DFT results

Within r²SCAN+rVV10, the band of the rock of CH3 bonded to C (mixed with the rock of CH3 bonded to N; the highest in wavenumber of 3 such; 3 modes per cell) at the reacting site before the step O-H* + O-Hf(NEtMe)3* → (O)2Hf(NEtMe)2* + HNEtMe (earlier: Hf(NEtMe)4 binds at O-H and loses NEtMe as HNEtMe) on amorphous SiO₂ with a surface OH density of 4.1 nm⁻² (lateral cell size 1.5 nm²) (remark: not checked against measurements; one small patch, and a learned potential made the glass) is found to have an absolute IR intensity A per cell (E-field perpendicular to the surface) of 2.0 km/mol.